With r2SCAN, we obtain for NaMgAs (P4/nmm) (uniaxial strain ε = -1% along [100]) a lowest optical phonon at the zone centre (negative if imaginary) of 82.93 cm⁻¹, a mean electronic relative permittivity of 6.654 and a long-wavelength refractive index (mean over directions) of 2.579.

Calculations on B20 cobalt monosilicide (4 GPa) with PET-MAD-S 1.6 (machine-learned potential) yield a volume of 10.3 Å³/atom.

Calculations on TaMoO₄ (Cmmm) with MACE-MPA-0 (machine-learned potential) (remark: without LO-TO splitting) yield a highest zone-center phonon frequency of 777 cm-1.

Calculations on NiSnI₆ (R3) with rev-vdW-DF2 yield a volume of 35.3 Å³/atom.

With PET-OMAD-S+D3(BJ) (machine-learned potential), we obtain for WMoS₂Se₂ (P6̄m2) a volume of 17.6 Å³/atom.

With LDA, we obtain for ordered Al₀.₅Ga₀.₅ (P4/mmm) (4 GPa) a mean Fermi velocity of 15.41 10⁵ m/s.

Calculations on Cd₃Hg₃Zn₂Se₈ (Cmm2) with PBEsol yield a bulk modulus of 56 GPa.

Calculations on SnSi3O8 (C2) with PBE (remark: doubtful: it includes the strain energy of another functional's geometry) yield a formation energy of -2.26 eV/atom.

Calculations on a sheet of PtSSe with HSE06@PBE yield a computed smallest direct gap of 2.404 eV.

Calculations on HfZrSi2O8 (I-4m2) with HSE06 yield a computed smallest direct gap of 6.828 eV.

With PET-OMat-S (machine-learned potential), we obtain for ordered Cs₀.₅Rb₀.₅H (P4/mmm) (remark: without LO-TO splitting) a highest zone-center phonon frequency of 689 cm-1.

Calculations on HfZr₂SiO₈ (Pm) with PBEsol yield a computed smallest direct gap of 2.746 eV.

Calculations on Rb₂SbBr₆ (rubidium hexabromoantimonate(IV)) (Fm3̄m) (-2% isotropic strain within the (001) plane) with PBEsol yield a density of 4.368 g/cm³, a mean distance to the nearest neighbour of 2.896 Å, a shortest distance from Sb to its first shell of neighbours of 2.667 Å, a longest distance from Sb to its first shell of neighbours of 2.687 Å and a strain normal to the (001) plane of 2.190 %.

Calculations on In4P2AsSb (Pmm2) with PBE yield a formation energy of -0.18 eV/atom.

With PBEsol, we obtain for HfZr₂NbO₈ (Pmm2) a volume of 10.8 Å³/atom.

Calculations on Sc4In3N7 (R-3m) (R-3m order with 29% unlike pairs) with PET-OMAD-S (machine-learned potential) yield a formation energy of -1.11 eV/atom.